First-principles data

| Crystal | Space group | Case | Functional | Remark | Electron band mass [m0] |
|---|---|---|---|---|---|
| Y2CrAlO6 | P4/mmm | - | mTASK | not the ground state | 0.59 |
| C12H12Cl4N2Ni | P-1 | - | vdW-DF3-opt2 | - | 1.04 |
| silver dicyanamide | Pnma | +2.4% (100) biaxial strain | r2SCAN | - | 0.83 |
| C6H22Br4N2Sn | P-1 | at 4 GPa | HSE06+D3(BJ) | - | 1.02 |
| ordered NaInS1.5Te0.5 | C2 | keeping the Ag2In2S3Te lattice | HSE06 | - | 0.27 |
| ordered Al0.8Ga0.2N | I-4 | - | PBEsol+D3 | doubtful | 0.37 |
| ordered Hg0.2Mg0.8S | I-4 | +1.5% [110] uniaxial strain | PBEsol | - | 0.26 |
| Ag2I6Te | R-3 | - | LDA | doubtful | 0.67 |